Simulation summary

Crystal	Space group	System	Method	Result
Rb$_2$CrO$_3$	C2/c, no. 15	-	r2SCAN + spin-orbit coupling	m$_{orb}$(Cr) for M ∥ [0.64 0 1] -0.028 μ_B
RbSnVCl$_6$	P312, no. 149	-	r2SCAN + spin-orbit coupling	magnetocrystalline anisotropy K -0.11 MJ/m³; magnetic anisotropy ΔE -0.19 meV per magnetic atom
Au$_3$Cd	Pm$\bar{3}$m, no. 221	recoil-free γ-ray resonance absorption by gold-197	r2SCAN	nuclear quadrupole splitting of Au -0.80 mm/s; electric field gradient V$_{zz}$ at Au -7.55 ×10²¹ V/m²; gold electric field gradient (EFG) asymmetry parameter 0.00
Mn$_3$TiS$_6$	R3, no. 146	-	r2SCAN	square root of the per-axis mean-square displacement (MSD) of Mn at 0 K 0.047 angstrom; square root of the per-axis mean-square displacement (MSD) of Ti at 0 K 0.049 angstrom; square root of the per-axis mean-square displacement (MSD) of S at 0 K 0.053 angstrom